Simulation summary

r2SCAN+rVV10 predicts that H2 adsorbed on bare Pd(111) (coverage 0.95 per nm², intact) (remark: at best metastable, as a reacted form is lower in r2SCAN+rVV10) has a net Bader charge on the adsorbate of 0.04 e and a work function change on adsorption of -0.20 eV. DFT-PBEsol gives Ir-site Si at the coincidence interface of IrAl(110) on O-terminated α-quartz SiO2(0001) (Γ = 1/1.27 atoms/nm², 10:6 interface supercell, twisted by 0°, SiO2 lattice strained 1.4% and -0.6%) (remark: the same calculation in r2SCAN missed its lab check; an idealized interface, with no sites tried inside the SiO2; the partner has distorted; a lower, rearranged form isn't counted; the conductor would break within itself first; the fracture surfaces are metastable; the bare oxygen-rich face may have a lower form) a Rice-Wang change in the work of separation per solute atom (negative if embrittling) (solute on the IrAl fracture surface) of 1.11 eV. ωB97X-D3(BJ) predicts that gaseous W(CO)5(py)⁺ (doublet, cation of: pentacarbonyl(pyridine)tungsten) has a shortest W-C distance (center to ligand) of 2.064 Å, a longest W-C distance (center to ligand) of 2.096 Å, a W-N distance of 2.235 Å, a smallest C-W-C angle of 85 degrees, a largest C-W-C angle of 179 degrees and a smallest C-W-N angle of 91 degrees. DFT (r2SCAN) predicts that Cd-doped GaP (F-43m, 6.25% of Ga sites substituted, 1.5×10²¹ cm⁻³) (neutral dopants in a periodic supercell, undoped r2SCAN lattice parameters, without SOC) (remark: the same calculation in HSE06 missed its lab check) has a computed change in the band gap (undoped host with as many holes in jellium) of 0.047 eV, an optical effective mass (undoped host with as many holes in jellium) of 0.488 m_e and a unscreened plasma energy (undoped host with as many holes in jellium) of 2.09 eV. RPBE//r2SCAN+rVV10 predicts that the etch reaction AgCl(s) + H(Me2amd)(g) → Ag(Me2amd)(g) + HCl(g) (Me2amd = N,N'-dimethylacetamidinate) of bulk solid AgCl (space group Fm-3m) (remark: only r2SCAN+rVV10 has a lab check's verdict) has an overall reaction energy per atom removed of 2.19 eV. DFT (r2SCAN) predicts that a hydrogen–vacancy defect pair (H_{i}–V_{In}) in IGZO (space group P2/m) (cations ordered, In site, first shell of 6 O with mean distance 2.19 Å, m_tot = 1 μB at q = -1 and 0 μB at q = -2) (remark: such values missed their lab check) has an effective phonon energy (charge -1, along the -1/-2 configuration coordinate) of 23 meV, a relaxation energy (charge -2, from the geometry of charge -1) of 0.55 eV, a Huang Rhys factor (charge -2, from the geometry of charge -1) of 13, an effective phonon energy (charge -2, along the -1/-2 configuration coordinate) of 32 meV and an emission width at 0 K (electron capture at charge -1) of 0.42 eV. optB88-vdW on rev-vdW-DF2 geometries gives an ordered monolayer of the phosphonic acid C12H11O3P (R-PO(OH)2 → RPO3H* + ½ H2, R = biphenyl-4-yl) on pristine (0001) facet of Co (remark: this kind of calculation missed its lab check) a packing density with the lowest energy per molecule (out of 3.17, 3.81 and 4.76) of 3.17 molecules/nm². a mean-field microkinetic model on r2SCAN+rVV10//rev-vdW-DF2 (worse than guessing on published processes) gives thermal ALD of Mo on Mo(110) from MoH2(EtCp)2, then NH3, then H2 (doses: 10 Pa for 2 s then 100 Pa for 10 s then 100 Pa for 10 s, with 5 s purges) (remark: this model missed its lab check; the precursor already loosens a ligand as it lands; the model has no sink for the precursor's carbon, so any that stays limits growth; no growth of Mo, with solid MoC favoured; that may be false, as this functional puts deposition too far uphill) a net Mo growth per cycle (400 °C) of 0.0075 atoms/nm².